Q: What does GGA-PBE give for monoclinic Ni₃Cu₃Sn₂ in Pm, monoclinic (-3% isotropic strain within the (001) plane)?
A: The maximum distance from Sn to its first-shell neighbors is 2.851 Å and the lattice strain perpendicular to the (001) planes is 4.155 %.

Task: estimate the r²SCAN result for cubic MnCoCr₄O₈ in F-43m, cubic.
Answer: largest local spin magnetic moment μ_spin 4.420 μ_B

Q: What does EAM (force field) give for monoclinic Zr₂Ti₂CoPt in C2/m, monoclinic?
A: The V/N is 17.6 Å³ per atom.

Task: estimate the LDA result for rhombohedral BiSbTe₃ in R3m, rhombohedral (remark: doubtful: the gap is so narrow that the bands may be crossed or inverted).
Answer: calculated Eg^dir 0.043 eV

Q: What does GGA-PBE give for hexagonal Nb₂TaMoP₄ in P-6m2, hexagonal (at the lattice parameters of W₂TaMoP₄)?
A: The D(E) averaged from about 0.4 eV below to about 0.4 eV above EF is 0.324 states/eV per atom.

Task: estimate the WC result for orthorhombic LaLuAl₂O₆ in Imm2, orthorhombic (remark: doubtful).
Answer: hole eff. mass (directional harmonic avg.) 0.992 m₀

Task: estimate the GGA-PBEsol result for trigonal ZrMoN₂ in P-3m1, trigonal (+1.5% (0001) biaxial strain, out-of-plane dimension fixed).
Answer: mean nearest-neighbor separation 2.225 Å, shortest center-to-vertex distance in the N coordination polyhedron 2.201 Å and maximum distance from N to its first-shell neighbors 2.297 Å

Q: What does SevenNet-0 (machine-learned potential) give for Ni4In3Si3 in Pm (remark: doubtful: it relaxed to a cell whose proportions differ from the given one's by over 8%)?
A: The V/N is 15.9 Å³ per atom.

Task: estimate the optB88-vdW result for monoclinic Zr₅VN₆ in C2/m, monoclinic.
Answer: D(E) averaged from about 0.4 eV below to about 0.4 eV above EF 0.360 states/eV per atom, spin polarization near EF 8.11 % and largest local spin magnetic moment μ_spin 1.728 μ_B

Task: estimate the PET-OMAD-S (machine-learned potential) result for beta-molybdenum disilicide (uniaxially strained by +2.4% along [1-100]).
Answer: lowest zone-center optical phonon frequency (negative if imaginary) 180.9 1/cm

Q: What does GGA-PBE give for tetragonal RhNiAl₂ in P4/mmm, tetragonal?
A: The crystallographic density Dx is 6.962 g/cm3, the mean nearest-neighbor separation is 2.539 Å, the cell parameter a is 2.960 Å, the lattice constant c is 5.870 Å and the mean Ni-site bond distance (CN = 8) is 2.522 Å.

Task: estimate the GGA-PBE result for D023 hafnium trialuminide (+3% (110) biaxial strain, out-of-plane dimension fixed).
Answer: calculated E_gap 0.00 eV
In experiments on unstrained HfAl3 (I4/mmm), the band gap is 0 eV (metallic, no gap).